r²SCAN run on bcc K finished: electronic DOS in a window of about ±0.2 eV centered on the Fermi energy = 0.684 states/eV per atom, average Fermi velocity = 9.042 10⁵ m/s
PET-OMat-S (machine-learned potential) run on PbSnSTe (R3m, rhombohedral) (remark: doubtful: the cell is unstable against strain in DFT) finished: elastic stiffness coefficient c44 = 11.26 GPa, VRH Poisson's ratio = 0.339, isotropic aggregate V_P = 2.740 km/s, v_t (polycrystal) = 1.354 km/s, θ_D^el = 145.7 K
r²SCAN+SOC run on TaSi2, thin film exposing the (0001) face, thickness ≈ 11 Å, Mo substituted for the outermost Ta finished: electron work function = 4.43 eV
LDA run on Hf3ZrN4 (C2/m), (010) surface, 6.4 Å film finished: electron work function = 3.13 eV
r²SCAN run on InSbTe3, neutral Sb vacancy (V_Sb) in a sheet, 20-atom supercell, elemental reference states (remark: doubtful: it includes the strain energy of another functional's geometry) finished: E_f = 2.15 eV
AM05 run on CoFe (P21/m, monoclinic) finished: net magnetic moment μ = 2.15 μ_B/atom [expt.: CoFe (Pm-3m): saturation moment per atom = 2.4 μB (nearly complete atomic order)]
LDA run on CdI2-type HfS2, freestanding sheet, 2L finished: ionization potential (IP) = 6.50 eV
GGA-PBE run on HfZrSi2O8 (I-4m2, tetragonal), B substituting for Si (B_Si) (site 2 of 2), x_B = 25% finished: total magnetization of the cell = 1 μB, largest atomic spin magnetic moment = 0.187 μB